Calculated properties

compound & space group & system & theory & remark & net spin magnetisation per cell [μB] & highest spin moment of any atom [μB] \\
\hline
FeMnO$_{7}$V$_{2}$ & C2 & neutral oxygen vacancy (Vac$_{O}$) (site 2 of 4), 33-atom supercell & DFT (PBE) & - & 29 & 3.857 \\
CdS$_{2}$Se$_{2}$Zn$_{3}$ & P3m1 & neutral cadmium vacancy (VCd), 32-atom supercell & DFT (LDA) & doubtful & 0.131 & 0.023 \\
Mg3VN3 & Cmcm & S substituting for N (5-fold site), 1 in 12 & DFT (PBEsol) & - & 0.968 & 0.637 \\
MoTe$_{2}$ & - & neutral molybdenum on the tellurium site (MoTe) in a sheet, 36-atom supercell & DFT (PBEsol) & - & 2 & 1.070 \\
GeO$_{4}$Sn & Cmmm & neutral fluorine interstitial defect (F$_{i}$), 24-atom supercell & PBE+D3(BJ) & - & 1 & 0.758 \\
BN & P-6m2 & neutral boron vacancy (VB) (site 1 of 2), 48-atom supercell & DFT (LDA) & - & 3 & 0.726 \\
Ge$_{3}$N$_{8}$Si$_{3}$ & P-6 & carbon incorporated on the nitrogen sublattice (CN) (next to 3 Si), on 1 of 16 sublattice sites & DFT (PBEsol) & - & 1 & 0.228 \\
GeI$_{2}$ & - & neutral iodine vacancy (VI) in a sheet, 36-atom supercell & DFT (PBE) & - & 1 & 0.052 \\